Simulation summary

At the CHGNet 0.3.0 (machine-learned potential) level, tetragonal Zn2SeS in P-4m2, tetragonal (ε_biax = +2% in the (001) plane) shows a lowest Γ-point phonon frequency excluding acoustic modes (imaginary reported as negative) of 112.2 cm-1.

According to DFT-LDA, α-GeTe in R3m has a lowest Γ-point phonon frequency excluding acoustic modes (imaginary reported as negative) of 73.13 cm-1.